baddeleyite-type HfO2, W–vacancy defect pair (W_{Hf}–V_{O}), charge +1, spin 1/2, on the O site with 4 Hf at a mean 2.20 Å, about C1 symmetry, nucleus: Hf with 7 O at 2.03 to 2.25 Å, 3.34 Å from the atom with the most spin by PBEsol on HSE06 geometries => Voronoi atomic spin population ρ 0.002 electrons
4H-SiC, substitutional Tc on the Si site, 4H polytype, charge 0, spin 1/2, on the quasi-cubic site of Si, about C1 symmetry, nucleus: Si with 4 C at 1.88 to 1.90 Å, 3.02 Å from the atom with the most spin by DD-PBE0 on HSE06 geometries => Voronoi atomic spin population ρ 0.018 electrons